Simulation summary

| formula | case | theory | remark | result |
|---|---|---|---|---|
| oxygen vacancy near the a-HfO<sub>2</sub>/a-InGaZn<sub>4</sub>O<sub>7</sub> interface | 0.6 Å from interface 1 in a-InGaZn<sub>4</sub>O<sub>7</sub>, coordinated by 1 Ga, 1 Hf and 1 Zn | DFT-HSE06 | one site in one model | total spin moment in charge state +2 0.00 μ_B; shortest Ga-Zn internuclear distance across the vacancy with the defect in charge state +2 4.23 Å |
| W on Ga's site with added H near the interface of amorphous HfO2 on amorphous InGa3Zn2O8 | 1.5 Å into the amorphous InGa3Zn2O8 from interface 1 | DFT-HSE06 | one site in one model | total spin moment in charge state +4 0.00 μ_B |